Simulation summary

Within ωB97X-D3(BJ), gaseous CF2=C=CF2⁻ (doublet, anion of: tetrafluoroallene) is found to have a Hirshfeld charge per F atom of -0.15 e, a minimum Hirshfeld charge on a single C atom of -0.42 e, a most positive Hirshfeld charge on a single C atom of 0.01 e, a Hirshfeld spin population per F atom of 0.06, a least positive Hirshfeld spin population of any carbon atom of -0.04 and a maximum Hirshfeld spin population on a single C atom of 0.40.
the gas-phase reaction GeF2 → GeF + F was studied in PBE0-D3(BJ), where its d(Ge-F) to the leaving ligand in the reactant equals 1.742 Å, its cumulative Wiberg-Mayer bond order of the leaving ligand to the remaining fragment equals 0.76, its relaxed force constant of the bond that breaks equals 398 N/m, its Q_Bader(L), L = leaving ligand, reactant geometry equals -0.73 e and its electronic bond dissociation energy without fragment relaxation equals 545 kJ/mol.
The etch step (*O)SiF3 + PF5(g) → *OPF4 + SiF4(g) (PF5 breaking the last Si-O back bond; once the site has reacted with 2 HF) on amorphous SiO2 with 4.1 OH per nm² (at the Si that starts bonded to F at 1.56, F at 1.57, F at 1.57 and O at 1.60 Å, whose 1.60 Å bond breaks, 1.45 nm² cell) was studied in RPBE//r2SCAN+rVV10 (remark: not checked against measurements; a better way to the gas may need less; one patch of a glass that a learned potential made; one site of one small amorphous model; the surface is metastable, as it has a lower form), where its desorption energy of the gas-phase product equals -0.58 eV.
The carbon interstitial in rutile MgF2 was studied in DD-RSH-CAM (remark: a lower state may be missing; the guest may have taken a host atom's site; the host's gap may be too wide; this method missed its lab check), where its ε(-/3-) − E_v equals 12.07 eV, its E_c − ε(-/3-) equals 2.13 eV, its ε(3-/4-) − E_v equals 13.29 eV and its E_c − ε(3-/4-) equals 0.91 eV.